Q: What does r2SCAN+SOC give for CaSn5Se6 [C2/m] (remark: The undoped crystal's own electrons and holes change the coefficient by 10 μV/K or more up to 10¹⁹ per cm³ at 600 K and up to 10¹⁹ at 900 K, and the second set's often at heavier doping and lower temperature too. Those values hang on the gap, and on giving electrons and holes the same relaxation time. r2SCAN usually makes a gap too narrow. HSE06 gives these bands a gap of 0.35 eV)?
A: The undoped Seebeck coefficient with scattering by density of states (300 K) is 28 μV/K, the undoped Seebeck coefficient with scattering by density of states (600 K) is 30 μV/K and the undoped Seebeck coefficient with scattering by density of states (900 K) is 14 μV/K.